Computed values

* bare W(110) vs. amorphous Si3N4 (4.3 nm⁻² NH2, 4.3 nm⁻² NH), initial uptake of methoxo(methyl)bis(methylcyclopentadienyl)hafnium after the inhibitor aniline (100 Pa; a full layer wherever it stays), p_precursor = 10 Pa: transition-state theory on optB88-vdW//r2SCAN+rVV10 (no better than guessing on published processes) (remark: r2SCAN+rVV10 missed its lab check on sticking probabilities; first steps on ideal surfaces, not a film's selectivity; one patch of a glass that a learned potential made; the slab has a lower form; this approach missed its lab check on selectivity; uptake on W(110) may be too high) log10 of the ratio of the uptake rate on W(110) to that on Si3N4 at 150 °C 4.3, log10 of the ratio of the uptake rate on W(110) to that on Si3N4 at 250 °C 3.6, log10 of the ratio of the uptake rate on W(110) to that on Si3N4 at 350 °C 3.2